Computed values

Compound & Space group & Theory & Result & lab value \\
\hline
TlRh2O4 & Pnma & r2SCAN & volumetric mass density 9.54 g cm⁻³; E_hull (compound itself excluded from the hull) 80 meV per atom; cohesive energy Ec 4.29 eV atom⁻¹; density of states at the Fermi energy 0.29 per eV per atom & - \\
intermetallic YMgPd₂ & Fm3̄m & r2SCAN & volumetric mass density 7.14 g cm⁻³; E_hull (compound itself excluded from the hull) 28 meV per atom; cohesive energy Ec 4.30 eV atom⁻¹; density of states at the Fermi energy 0.48 per eV per atom & - \\
CsY₃Ge₅ (cesium yttrium germanide) & Cmcm & PBEsol & volumetric mass density 5.37 g cm⁻³; E_hull (compound itself excluded from the hull) 112 meV per atom; density of states at the Fermi energy 0.46 per eV per atom & - \\
Rb₂LiCeF₆ (rubidium lithium cerium fluoride) & Fm3̄m & r2SCAN+U & volumetric mass density 4.33 g cm⁻³; E_hull (compound itself excluded from the hull) 63 meV per atom & - \\
intermetallic Pt₂CuAl & I4/mmm & r2SCAN & volumetric mass density 14.53 g cm⁻³; E_hull (compound itself excluded from the hull) -51 meV per atom; cohesive energy Ec 5.46 eV atom⁻¹; density of states at the Fermi energy 0.23 per eV per atom & - \\
L12 yttrium trialuminide & - & LDA & volumetric mass density 3.85 g cm⁻³; E_hull (compound itself excluded from the hull) 6 meV per atom; density of states at the Fermi energy 0.29 per eV per atom & YAl3 (phase not stated): density = 3.613 g/cm³ (X-ray density) \\
intermetallic KTa₉Nb₄Bi₂ & P4/nmm & r2SCAN & volumetric mass density 11.08 g cm⁻³; E_hull (compound itself excluded from the hull) 45 meV per atom; cohesive energy Ec 6.46 eV atom⁻¹; density of states at the Fermi energy 1.04 per eV per atom & - \\
Ni3Cu2Ga5 & P4/mmm & r2SCAN & volumetric mass density 8.73 g cm⁻³; E_hull (compound itself excluded from the hull) 124 meV per atom; cohesive energy Ec 3.81 eV atom⁻¹; density of states at the Fermi energy 0.28 per eV per atom & - \\
Mn4FeGeB2 & I4/mcm & r2SCAN & volumetric mass density 7.19 g cm⁻³; E_hull (compound itself excluded from the hull) 23 meV per atom; cohesive energy Ec 4.51 eV atom⁻¹; density of states at the Fermi energy 0.43 per eV per atom & - \\
BiNb₃O₁₀ (bismuth niobium oxide) & Fddd & r2SCAN & volumetric mass density 5.62 g cm⁻³; E_hull (compound itself excluded from the hull) 208 meV per atom; cohesive energy Ec 5.80 eV atom⁻¹ & - \\
Co4B6O13 & I-43m & r2SCAN+U & volumetric mass density 4.02 g cm⁻³; E_hull (compound itself excluded from the hull) -37 meV per atom & - \\
Pd₂GeSb & P2₁/m & r2SCAN & volumetric mass density 9.12 g cm⁻³; E_hull (compound itself excluded from the hull) 54 meV per atom; cohesive energy Ec 4.03 eV atom⁻¹; density of states at the Fermi energy 0.38 per eV per atom & - \\